Computed values

| Compound | System | Functional | Remark | Thermochemical threshold energy at 0 K [eV] |
|---|---|---|---|---|
| the gas-phase dissociative ionization e⁻ + Ga(NEtMe)2 → Ga(NEtMe) + NEtMe⁺ (rearranged) + 2 e⁻ | - | PBE0-D3(BJ)//ωB97X-D3(BJ) | not checked against measurements | 6.25 |
| electron-attachment-induced cleavage of vapor-phase NbF4Cl into neutral NbF4 and the atomic chlorine anion | - | PBE0-D3(BJ)//ωB97X-D3(BJ) | not checked against measurements | 0.07 |
| electron-attachment-induced cleavage of vapor-phase NiO(OH) into neutral Ni(OH) and the atomic oxygen anion | - | r2SCAN-D4//ωB97X-D3(BJ) | not checked against measurements | 2.92 |
| reaction GeH2(AsH3)(g) + e⁻ → GeH(AsH3)⁻(g, rearranged) + H(g) | - | ωB97M-V//ωB97X-D3(BJ) | not checked against measurements | 0.29 |
| the gas-phase dissociative ionization e⁻ + AlH(OH2) → Al(OH2) + H⁺ + 2 e⁻ | - | ωB97M-V//ωB97X-D3(BJ) | not checked against measurements; a structure keeps a stray imaginary mode | 16.62 |
| the gas-phase dissociative electron attachment e⁻ + AlMe(dmae) → Al(dmae) + CH3⁻ | dmae: 2-dimethylaminoethoxo | r2SCAN-D4//ωB97X-D3(BJ) | not checked against measurements | 2.04 |
| gas-phase dissociative ionization e⁻ + AlMe(CF3) → Al(CF3)⁺ + CH3 + 2 e⁻ | - | r2SCAN-D4//ωB97X-D3(BJ) | not checked against measurements | 10.40 |
| gas-phase dissociative ionization e⁻ + AlH(iBu) → Al(iBu)⁺ + H + 2 e⁻ | - | B2GP-PLYP-D3(BJ)//ωB97X-D3(BJ) | not checked against measurements | 9.13 |
| process LuBr(g) + e⁻ → Lu⁺(g) + Br(g) + 2e⁻ | - | r2SCAN-D4//ωB97X-D3(BJ) | not checked against measurements; includes a large, rough spin-orbit shift | 10.67 |
| CHClI⁻ + H dissociation channel of electron attachment to an isolated CH2ClI molecule | - | PBE0-D3(BJ)//ωB97X-D3(BJ) | not checked against measurements | 2.39 |
| gas-phase dissociative ionization e⁻ + SnH3(SiMe3) → SnH2(SiMe3) + H⁺ + 2 e⁻ | - | B2GP-PLYP-D3(BJ)//ωB97X-D3(BJ) | not checked against measurements | 16.61 |
| loss of F⁻ on electron attachment to an isolated (CF3)2C=CH2 molecule to leave neutral CF3C(CF2)CH2 | parent molecule: hexafluoroisobutene | ωB97M-V//ωB97X-D3(BJ) | not checked against measurements | 1.54 |
| Ga–F bond scission on electron attachment to gas-phase GaF giving Ga⁻ and neutral F | - | r2SCAN-D4//ωB97X-D3(BJ) | not checked against measurements; an atom's spin-orbit lowering may be too small | 5.57 |
| gas-phase dissociative electron attachment e⁻ + Cr(acac) → Cr⁻ + acac | acac: acetylacetonato | r2SCAN-D4//ωB97X-D3(BJ) | not checked against measurements | 3.03 |
| gas-phase dissociative ionization e⁻ + BH2(NMe3) → BH(NMe3) + H⁺ + 2 e⁻ | - | r2SCAN-D4//ωB97X-D3(BJ) | not checked against measurements; a ground state's spin is unsure | 18.01 |
| the gas-phase dissociative electron attachment e⁻ + SbCl2(OEt) → SbCl2 + OEt⁻ | - | PBE0-D3(BJ)//ωB97X-D3(BJ) | not checked against measurements | 1.47 |
| gas-phase dissociative ionization e⁻ + CH2=CMeCOOMe → CH3C(CH2)CO + OCH3⁺ (rearranged) + 2 e⁻ | parent molecule: methyl methacrylate | CCSD(T)//ωB97X-D3(BJ) | - | 11.37 |
| dissociative (e,2e) reaction of gas-phase CdBr leading to Br⁺ and atomic Cd | - | ωB97M-V//ωB97X-D3(BJ) | not checked against measurements | 13.20 |
| gas-phase dissociative ionization e⁻ + Rh(hfac)(CO)2 → Rh(CO)2 + hfac⁺ (rearranged) + 2 e⁻ | hfac: hexafluoroacetylacetonato | B2GP-PLYP-D3(BJ)//ωB97X-D3(BJ) | not checked against measurements | 14.59 |
| Ni(C2H4)⁺ + CO + 2e⁻ channel in electron ionization of gas-phase Ni(C2H4)(CO) | - | B2GP-PLYP-D3(BJ)//ωB97X-D3(BJ) | not checked against measurements | 10.03 |
| the gas-phase dissociative electron attachment e⁻ + Fe(CO)4(CNMe) → Fe(CO)4⁻ + CNMe | CNMe: methyl isocyanide | r2SCAN-D4//ωB97X-D3(BJ) | not checked against measurements; the double hybrid and the other functionals disagree | -0.52 |
| the gas-phase dissociative electron attachment e⁻ + HfO(OH) → Hf(OH) + O⁻ | - | PBE0-D3(BJ)//ωB97X-D3(BJ) | not checked against measurements | 6.03 |
| dipolar dissociation (DD) channel e⁻ + IrCl3 → Cl⁻ + [IrCl2]⁺ + e⁻ (gas phase) | - | r2SCAN-D4//ωB97X-D3(BJ) | not checked against measurements | 8.87 |
| the gas-phase dissociative ionization e⁻ + SiHFCl2 → SiHFCl⁺ + Cl + 2 e⁻ | - | PBE0-D3(BJ)//ωB97X-D3(BJ) | not checked against measurements | 12.90 |
| dissociative ionization of gas-phase SO2Cl by electron impact to give SOCl⁺ + O + 2e⁻ | - | CCSD(T)//ωB97X-D3(BJ) | not checked against measurements | 13.05 |
| ZrF(OH)⁺ + OH + 2e⁻ channel in electron ionization of gas-phase ZrF(OH)2 | - | CCSD(T)//ωB97X-D3(BJ) | not checked against measurements | 12.49 |
| CH2F⁺ + CH3 + 2e⁻ channel in electron ionization of gas-phase C2H5F | parent molecule: fluoroethane | PBE0-D3(BJ)//ωB97X-D3(BJ) | - | 12.98 |
| RuBr(CO)4 + Br⁺ + 2e⁻ channel in the electron ionization of gas-phase RuBr2(CO)4 | - | ωB97M-V//ωB97X-D3(BJ) | not checked against measurements | 14.37 |
| the gas-phase ion-pair formation e⁻ + C2HF3 → CF2=CH⁺ + F⁻ + e⁻ | parent molecule: trifluoroethylene | PBE0-D3(BJ)//ωB97X-D3(BJ) | not checked against measurements; a ground state's spin is unsure | 11.95 |
| gas-phase dissociative ionization e⁻ + Ru(CO)(PMe3) → Ru(PMe3)⁺ + CO + 2 e⁻ | - | B2GP-PLYP-D3(BJ)//ωB97X-D3(BJ) | not checked against measurements; a ground state's spin is unsure | 8.41 |
| dipolar dissociation (DD) channel e⁻ + SiClBr3 → Cl⁻ + [SiBr3]⁺ + e⁻ (gas phase) | - | CCSD(T)//ωB97X-D3(BJ) | not checked against measurements | 8.55 |
| dipolar dissociation (DD) channel e⁻ + GaCl2(NC4H8) → Cl⁻ + [GaCl(NC4H8)]⁺ + e⁻ (gas phase) | ligand: pyrrolidino | ωB97M-V//ωB97X-D3(BJ) | not checked against measurements | 7.80 |